PBEsol gives an interstitial C solute at the asymmetric Σ75 CSL boundary (3 -4 0)/(2 -11 10) (misorientation angle 52.2°) in CsCl-structure RuAl (MLFF-screened site, rank 89 out of 125 counting from the most stable, areal solute concentration 0.75 atoms/nm²) (remark: not checked against measurements) an impurity segregation energy measured from its most stable position in bulk RuAl (negative if trapped) of 0.57 eV.